Calculated properties

trigonal Hf1 N3 V1 Zr1 (112̄0) (P3m1), 7.9 Å film
functional: r2SCAN
remark: doubtful
workfunction: 3.38 eV

orthorhombic Ti1 W1 (0 1 0) (Cmmm), 13.7 Å film
functional: PBE
workfunction: 4.57 eV